DFT results

According to r²SCAN, an In atom (bonded to 5 O; to 6 O without the defect; 2.63 Å from the defect) at an O vacancy holding two H (charge 0; as two H on metals; the missing O was bonded to 4 In; nearest metals In at 1.9 Å, In at 2.1 Å, In at 2.4 Å, In at 2.6 Å and In at 3.4 Å) in amorphous indium-zinc oxide (2:1 In:Zn) (remark: not checked against measurements; a learned potential made the glass; with the core hole its sign may differ) has an initial-state chemical shift of the In 1s binding energy from its mean in the defect-free film of -0.37 eV and an initial-state In 1s core-level shift (CLS) from the same atom's binding energy in the pristine structure of 0.07 eV.
According to r²SCAN, missing O atom near the interface of amorphous La2O3 with amorphous HfO2 (site with 1 Hf and 3 La neighbors in amorphous La2O3, 0.5 Å away from interface 1) (remark: one site in one model; one charge is only metastable; the glass itself may hold the carrier; the same calculation in HSE06 missed its lab check) has a trap energy ET − EV for the -1/-2 transition, with respect to the a-La2O3 valence band of 3.85 eV.
At the DD-RSH-CAM level, the point defect W_Zn in inverse spinel zinc orthostannate (P4_122) (4a site, CN = 6 (O), d_avg = 2.13 Å) (remark: a lower state may be missing) shows a zero-phonon line for electron capture in charge state +4 of 2.55 eV, a lattice relaxation energy for electron capture by the +4 charge state of 1.05 eV, an average phonon energy ⟨ħω⟩ for electron trapping at a defect of charge +4 of 81 meV, a lower limit on the Huang–Rhys factor for electron capture by a center of charge +4 of 13.0, a classical nonradiative multiphonon (NMP) barrier for electron capture in charge state +4 of 0.53 eV and an emission maximum assuming radiative electron capture by a center of charge +4 of 1.50 eV.
According to r²SCAN, C on N's site next to C on N's site in BN (F-43m) (charge 0) (remark: such values missed their lab check) has an initial-state EB(defective) − EB(pristine) for N 1s, averaged over 2 atoms 2.2 Å from the defect center of -0.29 eV, an initial-state EB(defective) − EB(pristine) for N 1s, averaged over 3 atoms 2.9 Å from the defect center of -0.17 eV, an initial-state EB(defective) − EB(pristine) for N 1s, averaged over 2 atoms 3.3 Å from the defect center of -0.08 eV and an initial-state EB(defective) − EB(pristine) for N 1s, averaged over 2 atoms 3.8 Å from the defect center of 0.30 eV.
At the GGA-PBEsol level, 6-atom rhenium cluster on an unsupported MoS2 monolayer with one out of 16 upper-layer S atoms missing (minimum-energy configuration found, non-reacted with the surface) (remark: the same calculation in r2SCAN+rVV10 missed its lab check; each separated part has a vacancy of its own; rests on an intact structure that is metastable against reacting with the surface) shows a reaction energy for cluster(N) → cluster(N−1) + isolated adatom, all adsorbed of 2.04 eV, an energy to split into supported clusters of 4 and 2 atoms of 2.17 eV and an energy to split into supported clusters of 3 and 3 atoms of 4.10 eV.
According to ωB97M-V/SMD//B3LYP-D4, the second transition state in the aqueous oxidation of the Si-C bond of SiF3-CH2SiH3 (a cluster model of SiC or SiCO) by H2O2 (3 further explicit waters, etchant at 1 mol/L, multistep oxidation; at this point: Si-O forms, C-O forms, Si-C breaks, O-O breaks and H transfer) (remark: probably too high, as this functional overestimates saddles with a long O-O bond) has a Si–C(leaving group) Wiberg bond index of 0.51, an IAO-derived charge of the silicon center of 1.98 e and an IAO partial charge of the leaving carbon atom of -1.01 e.
According to B3LYP-D4/C-PCM with no outer waters, [Zr(C4H4O5)(H2O)5]²⁺(aq) (distorted capped trigonal prismatic, singlet, ligand bound by 1 alcohol O and 1 carboxyl O, protonated at carboxyl O; ligand, in any protonation state: L-malate) has a d(O–H) of the most positively charged hydrogen of 0.972 Å, a ZPVE of 555.1 kJ mol⁻¹ and a CN_Zr of 7.
At the r²SCAN level, the V_Ni–P complex in Ni3Si (trinickel silicide) (Pm-3m) (P coordinated by 11 Ni and 1 Si, one Si displaced from its site onto the Ni sublattice, vacancy formation energy included, P referenced to P2 gas and removed Ni to elemental Ni) (remark: not checked against measurements) shows a solution energy without ZPE correction of -0.56 eV and a zero-point-corrected energy of solution ΔE_sol of -0.54 eV.